[r2SCAN] GeSb2Te4, neutral Sb vacancy (site 1 of 2) in a sheet, pure-element reservoirs, 28-atom supercell (remark: doubtful: it includes the strain energy of another functional's geometry): formation energy = 0.94 eV
[PBEsol] trigonal Si4Ge3Sn (space group P3m1): V/N = 22.5 Å³/atom
[r2SCAN] tetragonal lead tin selenide (PbSn4Se5) (space group I4/mmm), (110) face, t_film = 12.0 Å: surface energy per unit area = 0.07 J m⁻²
[PET-OMat-S (machine-learned potential)] MoNi (space group P4/nmm): elastic stiffness c11 = 264.8 GPa, elastic stiffness c12 = 225.3 GPa, elastic stiffness c13 = 153.2 GPa, elastic stiffness c33 = 368.5 GPa, elastic stiffness c44 = -530.4 GPa
[PBE] tetragonal hafnium titanium nitride (HfTi2N3) (space group I4/mmm), (110) face, t_film = 8.7 Å: average DOS within approximately ±0.2 eV of the Fermi level = 0.464 states/eV per atom
[PBEsol+D3] T2-MgAl2C2 (space group P-3m1), (10-11) surface, 10.5 Å film: computed direct band gap = 1.826 eV
[PBE] monoclinic AlIn3PAs2Sb (space group Pm): computed VBM–CBM gap = 0.00 eV
[vdW-DF-cx] 1T-SnSe2, sheet, 4-layer stack: cleavage energy = 0.33 J m⁻²